formula, symmetry, system, theory, remark, result, expt.
Sc3P2, Pnma, -, DFT-r2SCAN, -, "ρ(300 K) for 8 nm × 8 nm wire (r2SCAN, SOC-corrected where applicable) 48.1 μΩ cm; electron transport relaxation time τ_tr at 300 K (Drude model, r2SCAN, incl. any SOC correction) 19.0 fs; phonon-limited resistivity at 77 K from the Ziman formula (r2SCAN, including any spin-orbit correction) 6.89 μΩ cm; Drude plasma frequency from r2SCAN, SOC-corrected where applicable 1.97 eV; phonon-limited TCR at 300 K (r2SCAN, including any SOC correction) 0.390 % per K; ratio of the resistivity along the least conductive direction to that along the most conductive 3.89", -
Zr5Au3(214) surface, P4/mmm, -, DFT-r2SCAN, perhaps lowered by a distortion, E_surf 1.65 J/m2, -
B20 FeSi, -, temperature: 300, DFT-r2SCAN, -, "lattice thermal conductivity along the most conductive direction at 300 K (BTE, r2SCAN) 28.43 W/m-K; average lattice thermal conductivity κ_L at 300 K without isotope scattering (Boltzmann transport equation, r2SCAN) 29.28 W/m-K; 4ph scattering rate Γ_4ph normalised by the total rate for heat-carrying modes at 300 K (BTE with r2SCAN force constants) 3.2 %; Λ_50 at 300 K (phonon BTE, r2SCAN) 43.1 nm; BTE-calculated LTC along the a axis at 300 K using r2SCAN 28.43 W/m-K; b-axis κ_l at T = 300 K obtained by solving the BTE with the r²SCAN functional 28.43 W/m-K", thermal conductivity = 10 W/(m K) (298 K)
Ba2TbWO6(110) surface, Fm-3m, -, DFT-r2SCAN, -, work function 3.36 eV, -
Hf2MoAl3, P6_3/mmc, -, DFT-r2SCAN, -, theoretical density 8.44 g/cm3; ΔE vs. competing phases 27 meV atom⁻¹; E_coh 5.28 eV per atom; DOS(E_F) 0.77 per eV per atom, -
CaBi2Te4, R-3m, -, r²SCAN+rVV10, -, "BTE-calculated LTC along the a axis at 300 K using r2SCAN 2.77 W/m-K; b-axis κ_l at T = 300 K obtained by solving the BTE with the r²SCAN functional 2.77 W/m-K; κ_L,c(300 K) from DFT (r2SCAN) + phonon BTE 0.84 W/m-K; Λ_50 at 300 K (phonon BTE, r2SCAN) 29.1 nm; average lattice thermal conductivity κ_L at 300 K without isotope scattering (Boltzmann transport equation, r2SCAN) 2.14 W/m-K; 4ph scattering rate Γ_4ph normalised by the total rate for heat-carrying modes at 300 K (BTE with r2SCAN force constants) 9.0 %", -
BaCu, Cmcm, -, rev-vdW-DF2, -, magnetization M 0.00 μ_B/atom, -
S2N2, P21/c, -, rev-vdW-DF2, -, cell volume per atom 16.2 A^3/atom, -
V3Mo3Si2, R32, -, DFT-r2SCAN, -, cell volume per atom 13.6 A^3/atom, -
Ga4GeSb2Se, I-42m, -, r²SCAN+rVV10, -, "lattice thermal conductivity along the most conductive direction at 300 K (BTE, r2SCAN) 10.22 W/m-K", -
Fe8Al2Ge(112) surface, C2/m, -, DFT-r2SCAN, -, E_surf 2.00 J/m2, -
SrCu, P6_3/mmc, -, optB86b-vdW, -, magnetization M 0.00 μ_B/atom, -
Nd2Ti2O5S2, I4/mmm, -, r²SCAN+rVV10, -, cell volume per atom 15.6 A^3/atom, -
stannite-type CuZn2InS4(001) surface, -, -, DFT-r2SCAN, -, E_surf 0.74 J/m2, -
PdTeI, P4_2/mmc, -, r²SCAN+rVV10, -, unscreened plasma frequency along a 1.23 eV; intraband plasma frequency for b-axis polarisation 1.23 eV; ω_p (E ∥ c) 6.75 eV; largest principal value of the plasma frequency tensor 6.75 eV, -
Nb2CuAl3(11-23) surface, R-3m, -, DFT-r2SCAN, -, work function 4.31 eV, -
Ca3MgTe4, Cmmm, -, DFT-r2SCAN, -, magnetization M 0.00 μ_B/atom, -
AgV2O6, P-1, -, DFT-r2SCAN, -, ΔH_f -1.99 eV per atom, -
cubic antiperovskite Ca3PN, -, -, phonons at Γ and the response to a field (r²SCAN+rVV10), -, static dielectric constant used in AMSET 38.5; effective polar-optical-phonon (POP) energy 40 meV, -
ZnFe2O4, Imma, -, r²SCAN+U, -, theoretical density 5.38 g/cm3; ΔE vs. competing phases 23 meV atom⁻¹, ZnFe2O4 (Fd-3m): density = 5.33 g/cm³ (293 K)
In2GeS, Cmcm, -, r²SCAN+rVV10, -, cell volume per atom 26.6 A^3/atom, -
Sc2GeTe4, C2/m, -, DFT-HSE06, -, calculated smallest direct gap 1.29 eV, -
1T-TiTe2, P-3m1, -, DFT-r2SCAN, -, "⟨ε_2^inter⟩ (λ = 800–2500 nm) 22.0; volume-normalized absorption cross-section of a small spherical particle in water, averaged over λ = 700–1350 nm 6.7 μm² per μm³; volume-normalized absorption cross-section of a small spherical particle in water, averaged over λ = 400–700 nm 14.6 μm² per μm³", -
RbLiCrO4(10-10) surface, P31c, ISPIN = 1, DFT-r2SCAN, -, E_surf 0.38 J/m2, -